First-principles data

Task: estimate the MACE-MPA-0 (machine-learned potential) result for Fe5Mn3 [I4/mmm, #139].
Answer: bulk modulus 107 GPa

Task: estimate the PET-OMat-S (machine-learned potential) result for CaLa2Zn6 [P6/mmm, #191].
Answer: bulk modulus 45 GPa

Q: What does PBEsol give for Ag6ZnGa [P4/mmm, #123]?
A: The bulk modulus is 114 GPa.

Task: estimate the PET-MAD-S 1.6 (machine-learned potential) result for MgZn3SeTe3 [P3m1].
Answer: bulk modulus 45 GPa

Task: estimate the PBEsol result for Sc5TiZn6 [Immm, #71].
Answer: bulk modulus 89 GPa

Task: estimate the r2SCAN result for TaNbCo3Ni3 [Amm2, #38].
Answer: bulk modulus 207 GPa

Task: estimate the PET-OMat-S (machine-learned potential) result for RuPN [Cm].
Answer: bulk modulus 229 GPa

Q: What does PBEsol give for Be4FeGe [F-43m, #216]?
A: The bulk modulus is 155 GPa.

Task: estimate the PET-OMat-S (machine-learned potential) result for Ag2CuSn [P4/mmm, #123].
Answer: bulk modulus 80 GPa

Q: What does SevenNet-0 (machine-learned potential) give for TlInF6 [R-3, #148] (with the lattice vectors of TlGaF6)?
A: The bulk modulus is 32 GPa.

Task: estimate the r2SCAN+D3(BJ) result for AsFI2 [Cm, #8].
Answer: bulk modulus 9 GPa

Task: estimate the PBEsol result for MgZnLa2In2 [Immm].
Answer: bulk modulus 50 GPa

Q: What does MACE-MPA-0 (machine-learned potential) give for Li2SiWO6 [R-3, #148] (R-3 configuration, 100% heteroatomic pairs)?
A: The bulk modulus is 55 GPa.

Task: estimate the PBEsol result for Al4SnSb2Se [I-42m, #121] (with the lattice vectors of Ga4SnSb2Se).
Answer: bulk modulus 55 GPa

Q: What does rev-vdW-DF2 give for CdGeBr4 [C2/m, #12]?
A: The bulk modulus is 19 GPa.

Q: What does PET-OMAD-S (machine-learned potential) give for HgZn5S5Se [P3m1, #156]?
A: The bulk modulus is 70 GPa.